DFT results

Within DFT-r2SCAN, Ca₅S₆Sr [C2/m] (remark: doubtful) is found to have a conduction-band effective mass of 0.42 m0.

S₃Se₃TiZr₂ [Cm] was studied in r2SCAN+rVV10+SOC (remark: doubtful), where its conduction-band effective mass equals 0.66 m0.

Within DFT-HSE06, Cs2CaCl2I2 [I4/mmm] is found to have a conduction-band effective mass of 0.34 m0.

Ag₂MgSSe₃Si [Cm] was studied in DFT-PBEsol, where its conduction-band effective mass equals 0.14 m0.

Within MS1, GeMg₂O₈Si₂ [C2/m] is found to have a conduction-band effective mass of 0.43 m0.

ClTaTe₄ [C2/c] was studied in rMGGAC (remark: doubtful), where its conduction-band effective mass equals 0.68 m0.

Within HSEsol, a sheet of GeO [Pca21] (2 layers) is found to have a conduction-band effective mass of 0.79 m0.

Within DFT-r2SCAN, I₂PdSe [P1̄] (remark: doubtful: the gap is so narrow that the bands may be inverted) is found to have a conduction-band effective mass of 0.27 m0.

Within HSE12, CdMgSSe [Pm] is found to have a conduction-band effective mass of 0.20 m0.

MgHgZn2S4 [R3m] was studied in r2SCAN+SOC, where its conduction-band effective mass equals 0.18 m0.

Within r2SCAN+D3(BJ), a nanosheet of Pt₂Se₅TeZr [Cm] (1 ML) is found to have a conduction-band effective mass of 0.53 m0.

Within DFT-r2SCAN, Ag₃Cd₂CuS₄Si₂Te₄ [C2] is found to have a conduction-band effective mass of 0.16 m0.